Simulation summary

When Ba$_{2}$CdS$_{3}$ (space group No. 62) (300 K) is calculated with r2SCAN+rVV10, the frequency below which heat is carried in 100 nm grains (50%) is 48 cm-1 and the frequency below which heat is carried in 100 nm grains (90%) is 103 cm-1.